Calculations on CuC3N4H5S (space group P21/c) with r²SCAN+rVV10 yield a density of 2.26 g/cm³, an energy above competing phases of 279 meV/atom and a cohesive energy of 4.33 eV/atom.
Calculations on MgCdTe2 (space group P-4m2) with r2SCAN yield a density of 4.72 g/cm³, an energy above competing phases of 3 meV/atom and a cohesive energy of 2.64 eV/atom.
Calculations on CsTb2Ag3Se5 (space group Cmcm) with r²SCAN+rVV10 yield a density of 6.78 g/cm³ and an energy above competing phases of -22 meV/atom.
Calculations on LaMn2P2 (space group I4/mmm) with r2SCAN yield a density of 5.57 g/cm³, an energy above competing phases of 9 meV/atom, a cohesive energy of 4.48 eV/atom and a states at Fermi level of 0.45 per eV per atom.